According to HSE06 hybrid DFT, Mg₅MnPt₆ (space group Immm) (remark: not the ground state) has a density of states within about 0.4 eV of the Fermi level of 0.187 states/eV per atom, a spin polarisation near the Fermi level of -9.08 % and a largest spin moment on one atom of 4.433 μB.

At the rev-vdW-DF2 level, ordered VSnS₂.₅Se₁.₅ (space group Pm) shows a density of states within about 0.4 eV of the Fermi level of 0.542 states/eV per atom, a spin polarisation near the Fermi level of 38.90 % and a largest spin moment on one atom of 0.833 μB.

According to HSE06 hybrid DFT, LaCuSe₃ (space group R-3c) has a density of states within about 0.4 eV of the Fermi level of 0.292 states/eV per atom.

At the HSE06 hybrid DFT level, In₂B₄PSb₅ (space group P3m1) (+0.75% biaxial strain in the (0001) plane) shows a density of states within about 0.4 eV of the Fermi level of 0.266 states/eV per atom.

At the rMS-RPBEl level, NbPt₄Se₈Te₂ (space group P3m1) shows a density of states within about 0.4 eV of the Fermi level of 0.312 states/eV per atom.

At the DFT (PBEsol) level, MgZrRuRh (space group P-43m) shows a density of states within about 0.4 eV of the Fermi level of 0.482 states/eV per atom, a shear modulus (Hill average) of 76.21 GPa, a Young's modulus (Hill average) of 196.7 GPa, a highest zone-centre vibration of the computed cell of 317.0 cm⁻¹, a Poisson's ratio (Hill average) of 0.291 and a longitudinal speed of sound in a polycrystal of 5.556 km/s.

According to BEEF-vdW, CrNi2Al3 (space group P4/mmm) (+2% biaxial strain in the (001) plane) (remark: not the ground state) has a density of states within about 0.4 eV of the Fermi level of 0.552 states/eV per atom and a largest spin moment on one atom of 2.172 μB.

At the r2SCAN meta-GGA level, WV3O8 (space group Cmmm) (+1% biaxial strain in the (001) plane) shows a density of states within about 0.4 eV of the Fermi level of 0.337 states/eV per atom, a spin polarisation near the Fermi level of 98.36 %, a largest spin moment on one atom of 1.684 μB, an energy relative to the unstrained cell of 2.464 meV/atom and a mean in-plane stress, positive in tension of 4.220 GPa.

At the rVV10 level, RhPdIn₂ (space group Fm-3m) (remark: doubtful) shows a density of states within about 0.4 eV of the Fermi level of 0.588 states/eV per atom.

According to DFT-LDA, V4Se7S (space group P3m1) (spins alternating (0001) planes) has a density of states within about 0.4 eV of the Fermi level of 0.730 states/eV per atom and a largest spin moment on one atom of 0.745 μB.

According to DFT (PBEsol), Sr₂NiO₃Cl (space group P4/nmm) has a density of states within about 0.4 eV of the Fermi level of 0.355 states/eV per atom, a spin polarisation near the Fermi level of 18.44 %, a shear modulus (Hill average) of 42.49 GPa, a Young's modulus (Hill average) of 104.5 GPa, an elastic constant C11 of 161.4 GPa and an elastic constant C12 of 70.82 GPa.

At the DFT (PBEsol) level, Ga₂Sn₄BiAs (space group C2) shows a density of states within about 0.4 eV of the Fermi level of 0.149 states/eV per atom.

At the HSE06 hybrid DFT level, CoRuCu₁₀ (space group Cm) (Imm2 order) shows a density of states within about 0.4 eV of the Fermi level of 0.307 states/eV per atom, a spin polarisation near the Fermi level of 4.94 % and a largest spin moment on one atom of 2.196 μB.

According to DFT-LDA, Au₉InSn₂ (space group P4/mmm) has a density of states within about 0.4 eV of the Fermi level of 0.341 states/eV per atom.

At the r2SCAN meta-GGA level, Cd₂Sn₅S₇ (space group R3m) (on the lattice of Cd2Zn5S7) shows a density of states within about 0.4 eV of the Fermi level of 0.307 states/eV per atom.

According to DFT-LDA, CV2 (space group Pbcn) has a density of states within about 0.4 eV of the Fermi level of 0.692 states/eV per atom.

At the r²SCAN+D3(BJ) level, C₁₀H₄Bi₂S₂ (space group P2₁/c) (+1% biaxial strain in the (001) plane) shows a density of states within about 0.4 eV of the Fermi level of 0.091 states/eV per atom, an energy relative to the unstrained cell of 0.525 meV/atom and a mean in-plane stress, positive in tension of 0.644 GPa.

According to rev-vdW-DF2, TaSn₂PtS₈ (space group P2/m) (+0.5% biaxial strain in the (001) plane) (remark: doubtful: the average over energy may be far from the value at the Fermi level itself, and can even change the other way) has a density of states within about 0.4 eV of the Fermi level of 0.247 states/eV per atom.

At the r²SCAN+rVV10+SOC level, IrPdNi₄Ge₄Si₂ (space group I4mm) shows a density of states within about 0.4 eV of the Fermi level of 0.454 states/eV per atom.

According to HSE06 hybrid DFT, Fe₂Pt₃Ni₇ (space group C2/m) has a density of states within about 0.4 eV of the Fermi level of 0.215 states/eV per atom, a spin polarisation near the Fermi level of -22.02 % and a largest spin moment on one atom of 3.602 μB.

At the HSE06 hybrid DFT level, Mn₅Ge₂ (space group C2/c) shows a density of states within about 0.4 eV of the Fermi level of 0.390 states/eV per atom, a spin polarisation near the Fermi level of -32.72 % and a largest spin moment on one atom of 4.075 μB. When Mn5Ge2 (κ) is measured, the ordered moment is 2.02 μB (for Mn, second Mn sublattice).

At the HSE06 hybrid DFT level, TiVMn₄ (space group P-3m1) shows a density of states within about 0.4 eV of the Fermi level of 0.863 states/eV per atom.

At the DFT (PBEsol) level, Ni₃Pd₃AgBi (space group Amm2) (spins alternating (001) planes) shows a density of states within about 0.4 eV of the Fermi level of 1.148 states/eV per atom, a spin polarisation near the Fermi level of -20.47 %, a largest spin moment on one atom of 0.246 μB and an energy relative to the ferromagnetic start of -2.69 meV per Ni atom.

At the r2SCAN meta-GGA level, ordered Ti₅Ta₀.₅Nb₀.₅ (space group C2/m) (+3.6% biaxial strain in the (001) plane, other dimensions held) shows a density of states within about 0.4 eV of the Fermi level of 1.582 states/eV per atom, an energy relative to the unstrained cell of 33.29 meV/atom and a mean in-plane stress, positive in tension of 7.878 GPa.